Formula & Symmetry & Theory & Result \\
\hline
Ru$_2$AlGe & P4/mmm & r2SCAN & Ru-site V$_{zz}$ -1.07 ×10²¹ V/m²; η$_Q$(Ru) 0.00; magnitude of e²qQ/h at the Ru site 11.8 MHz; Ru NQR frequency ν$_{NQR}$ (highest line) 3.55 MHz; Al-site V$_{zz}$ 0.65 ×10²¹ V/m²; η$_Q$(Al) 0.00 \\
RbPbVCl6 & P312 & r²SCAN+U+rVV10 & average volume per atom 31.4 Å³ per atom \\